Computed values

- Au4Ag intermetallic (space group C2/m), ε_[010] = +0.5%, uniaxial: DFT-PBEsol longest Au–neighbour distance in the first coordination sphere 2.901 Å, mean transverse normal strain -0.212 %
- cobalt gold nickel silicide CoAuNi2Si4 (space group Pm), (001) in-plane biaxial strain of -1%: DFT-PBEsol longest Au–neighbour distance in the first coordination sphere 2.778 Å, strain along the (001) plane normal 1.119 %
- Au7In3Sn2Bi3 intermetallic (space group P3m1), (0001) in-plane biaxial strain of -1.5%: DFT-PBE (remark: doubtful) longest Au–neighbour distance in the first coordination sphere 3.433 Å
- Au3Cu5Sn8 intermetallic (space group Pm), ε_[001] = +3%, uniaxial: DFT-PBEsol longest Au–neighbour distance in the first coordination sphere 2.905 Å, mean transverse normal strain -0.782 %
- Li12Au4SO11 (space group Amm2), ε_[010] = +1.5%, uniaxial: DFT-PBEsol longest Au–neighbour distance in the first coordination sphere 2.239 Å, mean transverse normal strain -0.436 %
- Au3In2Ag intermetallic (space group C2/m), under an applied pressure of 4 GPa: DFT-r2SCAN longest Au–neighbour distance in the first coordination sphere 3.526 Å, volumetric strain -5.029 %
- NiAuSn8 intermetallic (space group C222), (001) in-plane biaxial strain of +3%: DFT-PBEsol longest Au–neighbour distance in the first coordination sphere 2.927 Å, strain along the (001) plane normal -2.240 %
- AuSbS2 (space group C2/m), under an applied pressure of 1 GPa: DFT-PBE longest Au–neighbour distance in the first coordination sphere 2.585 Å, volumetric strain -2.272 %
- gold phosphide Au2P3 (space group C2/m), ε_[010] = +1.6%, uniaxial: DFT-PBEsol longest Au–neighbour distance in the first coordination sphere 2.352 Å, mean transverse normal strain -0.653 %
- AuAgGa4 intermetallic (space group Pmn21), (010) in-plane biaxial strain of +0.8%: DFT-PBEsol longest Au–neighbour distance in the first coordination sphere 2.925 Å, strain along the (010) plane normal -0.774 %
- PdAuSn8 intermetallic (space group C222), ε_[010] = +0.8%, uniaxial: DFT-PBEsol longest Au–neighbour distance in the first coordination sphere 2.892 Å, mean transverse normal strain -0.263 %
- indium gold oxide InAuO (space group Cmme), (100) in-plane biaxial strain of -3%: DFT-PBEsol longest Au–neighbour distance in the first coordination sphere 2.011 Å, strain along the (100) plane normal 4.342 %
- gold tin antimonide AuSn8Sb (space group C222), (001) in-plane biaxial strain of +2.25%: DFT-r2SCAN longest Au–neighbour distance in the first coordination sphere 2.968 Å, strain along the (001) plane normal -2.233 %
- Au2In intermetallic (space group Amm2), (001) in-plane biaxial strain of -3%: DFT-PBE longest Au–neighbour distance in the first coordination sphere 3.485 Å, strain along the (001) plane normal 5.765 %
- Ag3AuIn4N4I4 (space group C2), +2.4% uniaxial strain along [010]: DFT-PBE longest Au–neighbour distance in the first coordination sphere 2.096 Å, mean transverse normal strain -0.580 %
- AgAu2 intermetallic (space group Immm): DFT-PBEsol longest Au–neighbour distance in the first coordination sphere 2.886 Å
- AuSbSSe (space group Amm2), at 2 GPa: DFT-PBEsol longest Au–neighbour distance in the first coordination sphere 2.677 Å, volumetric strain -2.675 %